- F8HfSn2 (C2/m, No. 12), +1.5% biaxial strain in the (001) plane: evGW0@r2SCAN calculated E_g^dir 6.935 eV
- KCO2H (Cmcm, No. 63): r2SCANh calculated E_g^dir 5.789 eV, median of the optical transition energies 14.39 eV
- FI3Sn (Pnma, No. 62), at 4.5 GPa: HSE06+D3(BJ) calculated E_g^dir 1.034 eV, orientationally averaged effective hole mass (harmonic average) 0.475 m₀
- Al2As3In3Sb2 (Imm2, No. 44): HSE06 calculated E_g^dir 0.825 eV, median of the optical transition energies 4.185 eV